Simulation summary

ordered Pd2Ge0.5Si0.5 [P4mm, #99], constrained to the Ni4GeSi lattice; DFT-PBEsol; ρ0λ along c: 36.49 10⁻¹⁶ Ω m²
SrCuGa [P4/nmm]; DFT-r2SCAN; ρ0λ along c: 44.76 10⁻¹⁶ Ω m²
Rh5Ru [P4/mmm, #123]; DFT-r2SCAN; ρ0λ along c: 5.841 10⁻¹⁶ Ω m²
TiNi2As2 [P-3m1, #164]; DFT-PBEsol; ρ0λ along c: 7.511 10⁻¹⁶ Ω m²
La4ZnIn [P4/mmm, #123]; DFT-r2SCAN; ρ0λ along c: 22.06 10⁻¹⁶ Ω m²
CaRhGeSi2 [I4mm, #107]; DFT-PBEsol; ρ0λ along c: 15.56 10⁻¹⁶ Ω m²
LaRhNiP2 [I-4m2, #119]; DFT-r2SCAN; ρ0λ along c: 9.825 10⁻¹⁶ Ω m²
Sc2GeTe [R-3m, #166]; DFT-r2SCAN; ρ0λ along c: 66.23 10⁻¹⁶ Ω m²
LaAu2ZnAl2 [P-3m1, #164], constrained to the LaAu2ZnGa2 lattice; DFT-r2SCAN; ρ0λ along c: 20.30 10⁻¹⁶ Ω m²
PdNi2Sn [P4/mmm]; DFT-r2SCAN; ρ0λ along c: 27.09 10⁻¹⁶ Ω m²
In2Sc2Zr [I4/mmm]; DFT-PBEsol; ρ0λ along c: 30.12 10⁻¹⁶ Ω m²
SrYSi [P4/nmm], on the lattice of SrYGa; DFT-r2SCAN; ρ0λ along c: 26.28 10⁻¹⁶ Ω m²